DFT results

GeSi6 (space group R3m), -1% biaxial strain in the (0001) plane by LDA (remark: doubtful: a label or description may not fit the structure that was computed) => m$_e$* 0.26 m_e
Mn$_6$SSe$_4$Te (space group P3m1) by PBEsol => mean density of states in a window of roughly ±0.4 eV centred on E$_F$ 0.498 states/eV per atom, spin polarization near the Fermi level -28.23 %, largest local spin magnetic moment μ$_{spin}$ 4.311 Bohr magnetons
PbS (space group Cmcm) by PBE => calculated band gap 1.0 eV [lab value: PbS (phase not stated): band gap 0.41 eV (bulk value)]
CdMg$_2$SeTe$_2$ (space group P3m1) by PET-MAD-S 1.6 (machine-learned potential) => bulk modulus B$_0$ 40 GPa
In$_4$PAs$_2$Sb (space group Cm) by PBEsol => ρ$_{calc}$ 5.450 g/cc, mean nearest-neighbour (NN) spacing 2.616 Å, lattice parameter a 14.42 Å, b-axis length 4.345 Å, unit cell dimension c 7.526 Å, angle β between the conventional lattice vectors a and c 100.1 deg
ScBAs$_2$ (space group Cm) by MACE-MPA-0 (machine-learned potential) => atomic volume 17 Å³/atom
Fe$_3$Co$_3$Pb$_2$C$_2$ (space group P$\bar{4}$m2) by r2SCAN => mean density of states in a window of roughly ±0.2 eV centred on E$_F$ 0.586 states/eV per atom, spin polarization near the Fermi level -35.16 %, largest local spin magnetic moment μ$_{spin}$ 2.188 Bohr magnetons
A-type neodymium sesquioxide by PBEsol => lattice parameter a 3.754 Å, unit cell dimension c 5.959 Å, ρ$_{calc}$ 7.682 g/cc, mean nearest-neighbour (NN) spacing 2.335 Å [lab value: a = 3.84, c = 6.01 Å (La2O3 type (D5_2), high-temperature form), density 7.24 g/cm³]